| compound | symmetry | method | calculated difference between the direct and fundamental G0W0 band gaps without excitonic effects [eV] |
|---|---|---|---|
| RbNbO3 | R3m | G₀W₀@r2SCAN | 0.84 |
| Na2TiSe2S | Imm2 | G₀W₀@r2SCAN | 0.10 |
| scandium molybdenum oxide (Sc2MoO6) | P312 | G₀W₀@r2SCAN | 0.00 |
| LiTlMg2Te3 | P3m1 | G₀W₀@r2SCAN | 0.50 |
| AlPO4 | C222_1 | G₀W₀@r2SCAN | 0.00 |
| lithium bismuth fluoride (LiBiF4) | I4_1/a | G₀W₀@r2SCAN | 0.25 |
| Cd2ZnTeO6 | P2_1/c | G₀W₀@r2SCAN | 0.00 |
| calcium magnesium phosphide (CaMg2P2) | P-3m1 | G₀W₀@r2SCAN | 0.99 |
| alpha-TeO2 | - | G₀W₀@r2SCAN | 0.07 |
| CsI2Br | R3m | G₀W₀@r2SCAN | 0.35 |
| Si3Cl4F4 | P1 | G₀W₀@r2SCAN | 0.04 |
| Zn14As2S17 | Cm | G₀W₀@r2SCAN | 0.01 |
| Hg3TaOF5 | P1 | G₀W₀@r2SCAN | 0.05 |
| Na4ZnPCl3 | P6_3/mmc | G₀W₀@r2SCAN | 0.00 |